r2SCAN+rVV10 run on CsRbSe5 in No. 8 finished: compression modulus = 20 GPa
r2SCAN+rVV10 run on HfZrBiSb in No. 187 finished: reflectance dip wavelength = 490 nm, reflectance R(λ_dip) = 44 %
r2SCAN run on YRhGe in No. 63 finished: volume-specific absorption cross-section σ_abs/V of a small sphere in H₂O (400–700 nm) = 16 μm²/μm³, volume-specific absorption cross-section σ_abs/V of a small sphere in H₂O (700–1350 nm) = 4.5 μm²/μm³
r2SCAN run on BP3N6 in No. 14 finished: G-modulus = 146 GPa, E = 347 GPa, ν = 0.19, ρ = 3.26 g/cm^3, bulk modulus (K) = 188 GPa, universal anisotropy index (5G_V/G_R + K_V/K_R − 6) = 0.44
r2SCAN run on tetragonal YbC2 finished: average partial charge on ytterbium by Bader partitioning = 1.73 e, average partial charge on carbon by Bader partitioning = -0.86 e
r2SCAN run on La4Sc in No. 166 finished: average partial charge on lanthanum by Bader partitioning = 0.01 e, average partial charge on scandium by Bader partitioning = -0.05 e
r2SCAN run on BaCa2YPt in No. 123 finished: interband contribution to ε_2 at 3 eV = 6.4, interband contribution to ε_2 at 5 eV = 3.2
r2SCAN run on Hf3Co2In3 in P-62m finished: ΔH_f = -0.34 eV/atom
r2SCAN run on Ca5Ag2In in I4/mcm finished: volume-specific absorption cross-section σ_abs/V of a small sphere in H₂O (400–700 nm) = 48 μm²/μm³, volume-specific absorption cross-section σ_abs/V of a small sphere in H₂O (700–1350 nm) = 5.1 μm²/μm³
r2SCAN shifted to the HSE06 gap run on Li4MnSi2S7 in No. 9 finished: refractive index at 589 nm at 22° to the c axis = 2.08, n (E ∥ b, λ = 589 nm) = 2.10, n(589 nm) at 27° from the a axis = 2.11
r2SCAN+rVV10 run on BaMg2ZnSe4 in Cmcm finished: mean Bader basin volume V_Bader of Ba = 26.3 Å^3, mean Bader basin volume V_Bader of Mg = 6.5 Å^3, mean Bader basin volume V_Bader of Zn = 12.9 Å^3, mean Bader basin volume V_Bader of Se = 35.1 Å^3
r2SCAN run on LaIr2SnAs in No. 129 finished: optical reflectivity R at 450 nm = 43 %, optical reflectivity R at 550 nm = 40 %, optical reflectivity R at 633 nm = 47 %, optical reflectivity R at 650 nm = 48 %
r2SCAN run on LaAu2Al2 in No. 139 finished: worst-axis ρ_0λ = 20.7 ×10⁻¹⁶ Ω m²
r2SCAN+rVV10 run on Sr5SnTe6 in No. 12 finished: average partial charge on strontium by Bader partitioning = 1.48 e, average partial charge on tin by Bader partitioning = 0.80 e, average partial charge on tellurium by Bader partitioning = -1.36 e
r2SCAN run on CeNiRhSi2 in No. 129 finished: mean Bader basin volume V_Bader of Ce = 18.6 Å^3, mean Bader basin volume V_Bader of Ni = 14.7 Å^3, mean Bader basin volume V_Bader of Rh = 18.4 Å^3, mean Bader basin volume V_Bader of Si = 14.1 Å^3
r2SCAN run on Ti2PtGa in No. 123 finished: energy width ΔE of the hyperbolic window = 0.00 eV, interband ε_2 averaged over 800–2500 nm = 39